Calculated properties

Q: What does HSEsol give for a (100)-oriented surface of Rh2AgGa2 (P4/mbm) (10.6 Å film)?
A: The calculated E_gap is 0.00 eV.

Task: estimate the SG4 result for a (100)-cut slab of Sc5SiSe4 (about 9 Å thick ({310} on the underlying cubic axes), with S for the outermost Se).
Answer: WF 2.95 eV